Computed values

[LAK ΔSCF on r2SCAN geometries] low-density amorphous InGaZnO4 (5.53 g/cm³), In atom (with a share of the trapped electrons; neighbours O at 2.22, 2.23 and 2.26 Å; H at 1.82 Å; nearest metal In at 2.84 Å; 1.82 Å from the defect) at an O vacancy holding one H (charge -1; as H on metal; the missing O was bonded to 4 In; nearest metals In at 1.9 Å, In at 2.0 Å, In at 2.5 Å, In at 2.7 Å and Ga at 3.6 Å) (remark: not checked against measurements; a learned potential made the glass; metals trap two of the electrons, and in HSE06 such forms are almost never as stable as charge +1; includes a lasting rearrangement of the glass; without the cell's charged background, about 0.2 eV higher per unit of positive charge): XPS chemical shift ΔEb of the In 3d level relative to its mean in the defect-free film = -0.27 eV